Crystal & Case & Functional & Internuclear distance of the fluorine-aluminum bond [angstrom] & F–Hf bond length to the adsorbate [angstrom] & H···A hydrogen-bond length (accepted from N) [angstrom] \\
\hline
AlN(10-10), with one F on each top Al and one H on each top N & surface F atom (bonded to Al, and to Hf of the adsorbate; accepting an H bond from N; level with the adsorbate-free surface's top heavy atom; one of 2 alike) beside intact adsorbed Hf(NMe2)4, areal coverage of 1.08 per square nanometer & r2SCAN+rVV10 & 1.82 & 2.29 & 1.74 \\